DFT results

- Ta3VC2 in P63/mmc, no. 194: revTPSS net magnetization 0.28 μB per atom